{"compound": "monoclinic C1 O4 Si1", "space_group": "P2, monoclinic", "system": "-3.6% biaxial strain in the (010) plane", "method": "PBEsol", "lattice parameter along the a axis [Å]": 4.773, "cell length b [Å]": 4.499, "cell parameter along the c axis [Å]": 7.649, "crystallographic density Dx [g/cm3]": 3.158, "mean nearest-neighbour distance [Å]": 1.434, "shortest C nearest-neighbour distance [Å]": 1.353}